First-principles data

| Formula | Symmetry | System | Method | Remark | Result |
|---|---|---|---|---|---|
| formation of the I⁺ fragment ion from gaseous CFClI⁺ by neutral loss of CFCl | - | - | ωB97M-V//ωB97X-D3(BJ) | not checked against measurements | ΔE of dissociation at 0 K 3.59 eV |
| the gas-phase ion-pair formation e⁻ + S2 → S⁺ + S⁻ + e⁻ | - | parent molecule: disulfur | ωB97M-V//ωB97X-D3(BJ) | not checked against measurements | reaction threshold energy from thermochemistry at 0 K 12.75 eV |
| amorphous InGaZnO4 (cooled at 3 K/ps) | - | O atom (neighbours Ga at 1.96 Å (which has 5 O), Zn at 2.04 Å (4 O), Zn at 2.10 Å (5 O), In at 2.17 Å (6 O); 2.57 Å from the defect) at interstitial H (charge 0; as H on metal; nearest metals Zn at 1.7 Å, Zn at 1.8 Å, Ga at 2.9 Å, Zn at 3.4 Å and Zn at 3.5 Å) | LAK on r²SCAN geometries | a learned potential made the glass; this form is never the stable one in HSE06 | spin-up minus spin-down s-electron count in the atomic PAW sphere 0.002 electrons; n_p↑ − n_p↓ within the atomic PAW sphere 0.059 electrons |
| TiN | Fm-3m | dissolved Ni, rich limits set by the pure elements or spontaneous vacancies, ignoring other compounds | optB86b-vdW on r²SCAN geometries | the same calculation in r2SCAN missed its lab check | activation energy for N-vacancy-mediated diffusion at equilibrium under Ti-rich conditions, referenced to the most stable site 2.75 eV; Q (V_N mechanism, equilibrium, N-rich, from the most stable site) 8.85 eV |
| Si0.5Ge0.5(100)-(2×1), with one Cl on each dimer atom | - | etch step (*Ge)2GeCl2 + Cl2(g) → (*Ge)GeCl3 + *GeCl (Cl2 breaking the Ge-Ge back bond; once the site has reacted with 1 Cl2), at a site where one Ge atom starts bonded to Cl at 2.14, Cl at 2.25, Ge at 2.43, Ge at 2.53 Å, 1.22 nm² cell | ωB97M-V//r²SCAN+rVV10 with a CCSD(T) cluster correction | r2SCAN+rVV10 missed its lab check on barriers; a lower path may exist; includes the strain of a crowded layer; one random arrangement of the alloy | intrinsic barrier from the adsorbed state 0.48 eV; transition-state energy relative to the separated reactants 0.30 eV; activation energy of the reverse reaction 2.59 eV; overall energy barrier (largest energy rise from any state to any later state) 0.48 eV |
| gas-phase dissociative ionization e⁻ + Nb(NtBu)(NEt2) → Nb(NEt2)⁺ (rearranged) + NtBu + 2 e⁻ | - | - | r²SCAN-D4//ωB97X-D3(BJ) | not checked against measurements; a ground state's spin is unsure | reaction threshold energy from thermochemistry at 0 K 10.70 eV |
| the aqueous oxidation of the Si-Si bond of Si(OH)F-Si on an edge of a ten-atom cage cut from silicon and capped with H, as on a (100) face (a cluster model of silicon) by H2O2 | - | 3 further explicit waters, etchant at 1 mol/L, multistep oxidation | r²SCAN-D4/SMD//B3LYP-D4 | this method missed its lab check; in ωB97M-V/SMD it lies below a neighboring minimum, so is no barrier from that side | ΔG at 25 °C from the separated reactants to the first transition state (Si–O bond formation with hydrogen transfer) 34.0 kJ/mol |
| water-induced splitting of the Si–N linkage of Si(NH2)2F-NH2 (a molecular model of silicon nitride) in aqueous media | - | in neat water with 3 additional explicit waters, associative route | ωB97M-V/SMD//B3LYP-D4 | this method missed its lab check | ΔE_el(separated reactants → product complex) -135.9 kJ/mol |
| Si(110), with one H on each top Si atom | - | etch step (*Si)(*SiH)2SiH + H(g) → (*SiH)2SiH2 + *Si• (H• breaking the Si-Si back bond), 1.25 nm² cell | r²SCAN+rVV10 | its k-points omit Γ, so the gap may be too wide | highest occupied level of the slab relative to the vacuum level before reaction -5.31 eV; slab LUMO energy vs. vacuum before the reaction step -3.23 eV |
| amorphous gallium-zinc oxide (5:1 Ga:Zn) | - | O atom (bonded to 3 Ga; 2.51 Å from the defect) at interstitial H (charge -1; as H on metal; nearest metals Ga at 1.7 Å, Ga at 2.0 Å, Ga at 2.2 Å, Ga at 2.7 Å and Ga at 2.9 Å) | HSE06 on r²SCAN geometries | such values missed their lab check; a learned potential made the glass; usually not the lowest form at this charge | ¹⁷O quadrupolar coupling constant C_Q 4.92 MHz |
| N-doped Σ9 (221)[1-10] symmetric tilt grain boundary in fcc Cu | - | interstitially segregated, 5.21 solute atoms per square nanometre | PBEsol + Landauer transport | the same calculation in r2SCAN missed its lab check on pure metals' clean boundaries | increase in resistance-area product over the clean boundary 0.527 fΩ m²; resistance–area product (RA) 0.772 fΩ m²; average reflection probability R 46.8 %; Landauer G/A 0.6067 ×10¹⁵ S/m² |
| a-Al2O3 with a surface OH coverage of 7.2 per nm² | - | MoOCl4 adsorbed on a full inhibitor layer of (dimethylamino)trimethylsilane (bound by SiMe3(NMe2) + H* → SiC3H9* + C2H7N; 2.7 per nm²), less one molecule per cell,, 1.11 nm² surface unit cell | rev-vdW-DF2//r²SCAN+rVV10 | not checked against measurements; one patch of a glass that a learned potential made; the slab has a lower form | molecular adsorption energy, E(surface + molecule) − E(surface) − E(molecule) -0.74 eV |
| vapor-phase conversion of RhCl(PF3)2 and Al(CH3)3 into Rh(CH3)(PF3)2 and Al(CH3)2Cl by exchange of ligands | - | - | CCSD(T)//ωB97X-D3(BJ) | not checked against measurements | Δ_rH(298 K) -40.6 kJ/mol |
| TaPbS2 | P63/mmc | cell and coordinates from the r²SCAN meta-GGA | r²SCAN + Boltzmann transport with a constant mean free path | this method missed its lab check; may not be converged; so anisotropic that a polycrystal's value can lie far from the mean | Hall carrier concentration n_H at 295 K (from the magnitude of the mean R_H) 0.692 ×10²² cm⁻³; Hall mobility per nm of mean free path at 295 K 4.23 cm² V⁻¹ s⁻¹ |
| nickel monoaluminide | Pm-3m | Mo substituting for Al at the (110) antiphase boundary, fault vector 1/2[1-11], slid laterally off the ideal configuration | RPBE on r²SCAN geometries | not checked against measurements | ΔE_seg (site adjacent to the fault plane, nearest position, negative = segregation favored) -0.321 eV |
| β-Si3N4 (0001) surface with NH2 and NH densities of 6.0 and 6.0 nm⁻², respectively | - | reaction N-H* + Hf(MeCp)2Me(OMe) → N-Hf(MeCp)2(OMe)* + CH4 (first ligand exchange), surface cell area 1.50 nm² | transition-state theory on ωB97M-V//r²SCAN+rVV10 | r2SCAN+rVV10 missed its lab check on barriers | lg(k/s⁻¹), adsorbed state → TS, at 100 °C -10.4; lg(k/s⁻¹), adsorbed state → TS, at 200 °C -5.6; lg(k/s⁻¹), adsorbed state → TS, at 300 °C -2.4; lg(k/s⁻¹), adsorbed state → TS, at 400 °C -0.2 |